Computed values

c-elemental silicon, $\mathrm{N_{i}}$–$\mathrm{O_{i}}$, charge -1, Cs symmetry, local vibrational mode: the 2nd highest of 5 / HSE06 at r2SCAN's lattice / vibrational wavenumber in the harmonic approximation using a cell with 64 sites and a single k point: 980 cm^-1
α-cristobalite SiO$_2$(101) surface with 4.9 single silanol groups per nm², band of the bend of OH bonded to Si (mixed with the Si-O stretch of OH bonded to Si; the lower in wavenumber of 2 such; one mode per cell) at the reacting site after the step Hf-O-H* + SiCl4 → Hf-O-SiCl3* + HCl (earlier: HfCl4 binds at O-H and loses Cl as HCl, then H2O replaces the grafted group's Cl with OH, releasing HCl (three times)), 1.6 nm² supercell / PBEsol (remark: such values missed their lab check in r2SCAN+rVV10; the product may have lower forms) / band position (harmonic approximation): 930 cm^-1
(0001) face of beta-Si$_3$N$_4$ carrying 6.0 NH$_2$ sites and 6.0 NH sites per nm², band of the Si-N stretch of NH2 bonded to Si (mixed with the motion of the slab's own bonds; one mode per cell) at the reacting site before the step N-H* + SiH3(NiPr2) → N-SiH3* + HNiPr2, 1.5 nm² supercell / PBEsol (remark: such values missed their lab check in r2SCAN+rVV10) / band position (harmonic approximation): 824 cm^-1
hydroxylated m-HfO$_2$($\bar{1}$11) (2.3 terminal OH and 2.3 μ-OH per nm²), band of the bend of OH bonded to two Hf (the higher in wavenumber of 2 such; 2 modes per cell) at the reacting site before the step O-H* + WF6 → O-WF5* + HF, 1.3 nm² supercell / PBEsol (remark: such values missed their lab check in r2SCAN+rVV10) / intensity-weighted centroid of the harmonic frequencies: 1139 cm^-1